Simulation summary

InGeTe [R-3m] | HSE06 with spin-orbit coupling where it matters, at 300 K | density-of-states mass of the electrons in HSE06: 0.06 mₑ
Ge2As2Se5 [No. 164] | HSE06 with spin-orbit coupling where it matters, at 300 K | density-of-states mass of the electrons in HSE06: 0.50 mₑ